Task: estimate the LDA result for the (110) surface of Y2Ni3 intermetallic (No. 64) (film thickness 8.8 Å).
Answer: density of states within about 0.2 eV of the Fermi level 0.824 states/eV per atom